{"compound": "a-InGaZnO₄ model prepared by cooling at 3 K/ps", "system": "Ga atom (bonded to 5 O; 2.93 Å from the defect) at an O vacancy holding one H (charge -1; as H on metal; the missing O was bonded to 2 Ga and 1 Zn; nearest metals Ga at 1.6 Å, Zn at 1.7 Å, Ga at 2.1 Å, Ga at 3.1 Å and Zn at 3.5 Å)", "method": "r2SCAN", "remark": "such values missed their lab check; a learned potential made the glass; it may ionize in a larger cell; metals trap two of the electrons, and in HSE06 such forms are almost never as stable as charge +1", "quadrupole coupling C_Q of ⁷¹Ga [MHz]": -18.8, "field-gradient asymmetry η": 0.51}